{"compound": "antipolar Pbca phase of Hf0.5Zr0.5O2 with 12.5% Ce substitution on the cation sublattice", "system": "clamped to the polar phase's (111) plane at 0% biaxial strain, in its own lowest orientation, one quasi-random Hf14Zr14Ce4O64 cell", "method": "LDA", "remark": "not checked against measurements", "shortest cell edge in the pseudocubic setting [angstrom]": 5.043, "bpc (apc ≤ bpc ≤ cpc) [angstrom]": 5.078, "longest edge of the pseudocubic cell [angstrom]": 5.223}
{"compound": "non-polar orthorhombic (Pbcn) HfO2 with Sc on 9.38% of the cation sites and P on 9.38% of the cation sites", "system": "stress-free, one quasi-random Hf26Sc3P3O64 cell", "method": "PBEsol", "remark": "not checked against measurements", "shortest cell edge in the pseudocubic setting [angstrom]": 4.859, "bpc (apc ≤ bpc ≤ cpc) [angstrom]": 5.092, "longest edge of the pseudocubic cell [angstrom]": 5.559}
{"compound": "monoclinic Hf0.5Zr0.5O2, space group P21/c, doped with barium (6.25% of cation sites) and containing 3.12% compensating oxygen vacancies", "system": "clamped to the polar phase's (001) plane at 0% biaxial strain, in its own lowest orientation, one quasi-random Hf15Zr15Ba2O62 cell", "method": "r2SCAN+rVV10", "remark": "not checked against measurements", "shortest cell edge in the pseudocubic setting [angstrom]": 5.035, "bpc (apc ≤ bpc ≤ cpc) [angstrom]": 5.281, "longest edge of the pseudocubic cell [angstrom]": 5.297}
{"compound": "monoclinic (P21/c) Hf0.5Zr0.5O2 with Sc on 9.38% of the cation sites and P on 9.38% of the cation sites", "system": "stress-free, one quasi-random Hf13Zr13Sc3P3O64 cell", "method": "HSE06", "remark": "not checked against measurements", "shortest cell edge in the pseudocubic setting [angstrom]": 5.131, "bpc (apc ≤ bpc ≤ cpc) [angstrom]": 5.219, "longest edge of the pseudocubic cell [angstrom]": 5.377}
{"compound": "antipolar Pbca phase of Hf0.5Zr0.5O2 with 12.5% Ti substitution on the cation sublattice", "system": "clamped to the polar phase's (111) plane at +2% biaxial strain, in its own lowest orientation, one quasi-random Hf14Zr14Ti4O64 cell", "method": "PBEsol", "remark": "not checked against measurements", "shortest cell edge in the pseudocubic setting [angstrom]": 5.014, "bpc (apc ≤ bpc ≤ cpc) [angstrom]": 5.066, "longest edge of the pseudocubic cell [angstrom]": 5.251}
{"compound": "antipolar orthorhombic (Pbca) ZrO2 doped with 6.25 cat.% Ga, charge-compensated by oxygen vacancies on 1.56% of the O sites", "system": "clamped to the polar phase's (111) plane at 0% biaxial strain, in its own lowest orientation, one quasi-random Zr30Ga2O63 cell", "method": "LDA", "remark": "not checked against measurements", "shortest cell edge in the pseudocubic setting [angstrom]": 4.975, "bpc (apc ≤ bpc ≤ cpc) [angstrom]": 5.034, "longest edge of the pseudocubic cell [angstrom]": 5.190}
{"compound": "dual cation-doped m-HfO2 (P21/c) with La on 3.12% and Y on 3.12% of cation sites and charge-compensating vacancies on 1.56% of O sites", "system": "stress-free, one quasi-random Hf30LaYO63 cell", "method": "r2SCAN+rVV10", "remark": "not checked against measurements", "shortest cell edge in the pseudocubic setting [angstrom]": 5.111, "bpc (apc ≤ bpc ≤ cpc) [angstrom]": 5.210, "longest edge of the pseudocubic cell [angstrom]": 5.278}
{"compound": "ferroelectric Pca21-phase Hf0.5Zr0.5O2 with uncompensated V_O (3.12% of O sites)", "system": "clamped to the polar phase's (001) plane at -2% biaxial strain, in its own lowest orientation, one quasi-random Hf16Zr16O62 cell", "method": "PBEsol", "remark": "not checked against measurements", "shortest cell edge in the pseudocubic setting [angstrom]": 4.935, "bpc (apc ≤ bpc ≤ cpc) [angstrom]": 5.134, "longest edge of the pseudocubic cell [angstrom]": 5.251}
{"compound": "antipolar orthorhombic (Pbca) ZrO2 doped with 6.25 cat.% Sr, charge-compensated by oxygen vacancies on 3.12% of the O sites", "system": "clamped to the polar phase's (001) plane at +2% biaxial strain, in its own lowest orientation, one quasi-random Zr30Sr2O62 cell", "method": "r2SCAN+rVV10", "remark": "not checked against measurements", "shortest cell edge in the pseudocubic setting [angstrom]": 5.000, "bpc (apc ≤ bpc ≤ cpc) [angstrom]": 5.168, "longest edge of the pseudocubic cell [angstrom]": 5.399}
{"compound": "cation-anion co-doped Hf0.5Zr0.5O2 (Al on 3.12% of metal sites, H on 1.56% of anion sites) in the antipolar orthorhombic Pbca phase", "system": "stress-free, one quasi-random Zr16Hf15AlO63H cell", "method": "PBEsol", "remark": "not checked against measurements", "shortest cell edge in the pseudocubic setting [angstrom]": 4.998, "bpc (apc ≤ bpc ≤ cpc) [angstrom]": 5.043, "longest edge of the pseudocubic cell [angstrom]": 5.218}
{"compound": "t-phase Hf0.75Zr0.25O2 (space group P42/nmc) with 6.25 cation% Si", "system": "stress-free, one quasi-random Hf23Zr7Si2O64 cell", "method": "PBEsol", "remark": "not checked against measurements; the tetragonal cell is distorted, and is tetragonal only on average", "shortest cell edge in the pseudocubic setting [angstrom]": 5.032, "bpc (apc ≤ bpc ≤ cpc) [angstrom]": 5.046, "longest edge of the pseudocubic cell [angstrom]": 5.184}
{"compound": "nonpolar orthorhombic Pbcn polymorph of HfO2 at an In cation fraction of 6.25% and a compensating O-vacancy site fraction of 1.56%", "system": "clamped to the polar phase's (001) plane at 0% biaxial strain, in its own lowest orientation, one quasi-random Hf30In2O63 cell", "method": "PBEsol", "remark": "not checked against measurements", "shortest cell edge in the pseudocubic setting [angstrom]": 5.028, "bpc (apc ≤ bpc ≤ cpc) [angstrom]": 5.231, "longest edge of the pseudocubic cell [angstrom]": 5.592}
{"compound": "P21/c monoclinic phase of Hf0.5Zr0.5O2 with Si dopants on 3.12% of cation sites and Ce co-dopants on 3.12%", "system": "stress-free, one quasi-random Hf15Zr15SiCeO64 cell", "method": "HSE06", "remark": "not checked against measurements", "shortest cell edge in the pseudocubic setting [angstrom]": 5.163, "bpc (apc ≤ bpc ≤ cpc) [angstrom]": 5.165, "longest edge of the pseudocubic cell [angstrom]": 5.349}
{"compound": "Zn-doped, O-deficient tetragonal Hf0.5Zr0.5O2 (P42/nmc) with Zn on 3.12% of cation sites and compensating vacancies on 1.56% of O sites", "system": "clamped to the polar phase's (111) plane at +2% biaxial strain, in its own lowest orientation, one quasi-random Zr16Hf15ZnO63 cell", "method": "PBEsol", "remark": "not checked against measurements; the tetragonal cell is distorted, and is tetragonal only on average", "shortest cell edge in the pseudocubic setting [angstrom]": 5.080, "bpc (apc ≤ bpc ≤ cpc) [angstrom]": 5.102, "longest edge of the pseudocubic cell [angstrom]": 5.200}
{"compound": "monoclinic ZrO2, space group P21/c, doped with scandium (12.5% of cation sites) and containing 3.12% compensating oxygen vacancies", "system": "clamped to the polar phase's (001) plane at +2% biaxial strain, in its own lowest orientation, one quasi-random Zr28Sc4O62 cell", "method": "r2SCAN+rVV10", "remark": "not checked against measurements", "shortest cell edge in the pseudocubic setting [angstrom]": 5.162, "bpc (apc ≤ bpc ≤ cpc) [angstrom]": 5.165, "longest edge of the pseudocubic cell [angstrom]": 5.336}
{"compound": "polar orthorhombic (Pca21) HfO2 with Al on 12.5% of the cation sites and compensating vacancies on 3.12% of the O sites", "system": "clamped to the polar phase's (111) plane at -2% biaxial strain, in its own lowest orientation, one quasi-random Hf28Al4O62 cell", "method": "r2SCAN+rVV10", "remark": "not checked against measurements", "shortest cell edge in the pseudocubic setting [angstrom]": 4.936, "bpc (apc ≤ bpc ≤ cpc) [angstrom]": 4.985, "longest edge of the pseudocubic cell [angstrom]": 5.194}
{"compound": "yttrium- and hydrogen-doped tetragonal HfO2 (space group P42/nmc) with Y on 3.12% of the cation sites and H on 1.56% of the anion sites", "system": "stress-free, one quasi-random Hf31YO63H cell", "method": "LDA", "remark": "not checked against measurements", "shortest cell edge in the pseudocubic setting [angstrom]": 5.010, "bpc (apc ≤ bpc ≤ cpc) [angstrom]": 5.010, "longest edge of the pseudocubic cell [angstrom]": 5.103}
{"compound": "tetragonal (P42/nmc) HfO2 with Y on 12.5% of the cation sites and compensating vacancies on 3.12% of the O sites, with the dopants filling adjacent cation planes in turn, normal to the polar phase's b axis", "system": "stress-free, Hf28Y4O62 cell", "method": "r2SCAN", "remark": "the tetragonal cell is distorted, and is tetragonal only on average", "shortest cell edge in the pseudocubic setting [angstrom]": 5.117, "bpc (apc ≤ bpc ≤ cpc) [angstrom]": 5.123, "longest edge of the pseudocubic cell [angstrom]": 5.152}
{"compound": "tetragonal P42/nmc phase of HfO2 in which lanthanum replaces 6.25% of the cations, filling consecutive cation planes normal to the polar phase's b axis one at a time, and 1.56% of the oxygen atoms are removed for charge balance", "system": "stress-free, Hf30La2O63 cell", "method": "r2SCAN+rVV10", "remark": "not checked against measurements; the tetragonal cell is distorted, and is tetragonal only on average", "shortest cell edge in the pseudocubic setting [angstrom]": 5.109, "bpc (apc ≤ bpc ≤ cpc) [angstrom]": 5.126, "longest edge of the pseudocubic cell [angstrom]": 5.148}
{"compound": "monoclinic (P21/c) Hf0.5Zr0.5O2 with La on 9.38% of the cation sites and P on 9.38% of the cation sites", "system": "stress-free, one quasi-random Hf13Zr13La3P3O64 cell", "method": "r2SCAN+rVV10", "remark": "not checked against measurements", "shortest cell edge in the pseudocubic setting [angstrom]": 5.163, "bpc (apc ≤ bpc ≤ cpc) [angstrom]": 5.174, "longest edge of the pseudocubic cell [angstrom]": 5.438}
{"compound": "polar orthorhombic (Pca21) HfO2 with Y on 6.25% of the cation sites and compensating vacancies on 1.56% of the O sites", "system": "clamped to the polar phase's (111) plane at -3% biaxial strain, in its own lowest orientation, one quasi-random Hf30Y2O63 cell", "method": "r2SCAN", "remark": "not checked against measurements", "shortest cell edge in the pseudocubic setting [angstrom]": 5.020, "bpc (apc ≤ bpc ≤ cpc) [angstrom]": 5.057, "longest edge of the pseudocubic cell [angstrom]": 5.192}
{"compound": "polar orthorhombic (Pca21) ZrO2 with Sn on 6.25% of the cation sites", "system": "clamped to the polar phase's (111) plane at +2% biaxial strain, in its own lowest orientation, one quasi-random Zr30Sn2O64 cell", "method": "r2SCAN+rVV10", "remark": "not checked against measurements", "shortest cell edge in the pseudocubic setting [angstrom]": 5.092, "bpc (apc ≤ bpc ≤ cpc) [angstrom]": 5.113, "longest edge of the pseudocubic cell [angstrom]": 5.338}
{"compound": "tetragonal (P42/nmc) ZrO2 with Tb on 12.5% of the cation sites and compensating vacancies on 3.12% of the O sites", "system": "stress-free, one quasi-random Zr28Tb4O62 cell", "method": "PBEsol", "remark": "not checked against measurements", "shortest cell edge in the pseudocubic setting [angstrom]": 5.119, "bpc (apc ≤ bpc ≤ cpc) [angstrom]": 5.121, "longest edge of the pseudocubic cell [angstrom]": 5.146}
{"compound": "Sr+Nb co-substituted HfO2 with the tetragonal P42/nmc structure (cation-site fractions: 6.25% Sr, 12.5% Nb)", "system": "stress-free, one quasi-random Hf26Nb4Sr2O64 cell", "method": "LDA", "remark": "not checked against measurements; the tetragonal cell is distorted, and is tetragonal only on average", "shortest cell edge in the pseudocubic setting [angstrom]": 5.027, "bpc (apc ≤ bpc ≤ cpc) [angstrom]": 5.048, "longest edge of the pseudocubic cell [angstrom]": 5.200}